Computed values

| compound | symmetry | case | functional | remark | result | observed |
|---|---|---|---|---|---|---|
| intermetallic RbFe<sub>2</sub>Bi<sub>2</sub> | I4/mmm | opposite spins on successive (001) layers | PW91 | doubtful: it includes the strain energy of another functional's geometry | energy difference E − E(FM start) 6.36 meV per Fe atom | - |
| Pb2SiSe4 | P21/c | +2% uniaxial strain along [001] | DFT (PBE) | - | theoretical bandgap energy 1.79 eV | - |
| Li3Os3PdO8 | R-3m | - | DFT-LDA | - | net magnetization 0.21 μB/atom | - |
| PtS2 | P-3m1 | - | PBE+D3(BJ) | - | min. optical phonon freq. at Γ (imag. as negative) 292.3 cm-1 | - |
| EuO | Fm-3m | +1% uniaxial strain along [111] | PBE+U | - | net magnetization 3.50 μB/atom | unstrained EuO (rock-salt, Fm-3m): saturation moment per atom = 3.4 μB |
| niobium tungsten silicide (NbW<sub>2</sub>Si<sub>6</sub>) | Fmmm | uniaxial [001] strain of +2%, laterally clamped | DFT (PBEsol) | - | avg. NN distance r<sub>NN</sub> 2.628 Å; minimum first-shell coordination distance d<sub>min</sub> of W 2.629 Å; maximum first-shell bond length around tungsten 2.682 Å | - |
| Ni2InBi | Pmm2 | at 4 GPa | DFT (PBEsol) | - | density of states within about 0.2 eV of the Fermi energy 0.414 states/eV per atom; Fermi velocity averaged over the Fermi surface 5.361 10⁵ m/s | - |
| ordered Sc<sub>0.75</sub>In<sub>0.25</sub>N | C2/m | biaxially strained by -1.5% in the (001) plane | DFT (PBEsol) | - | volume 11.3 Å³ per atom | - |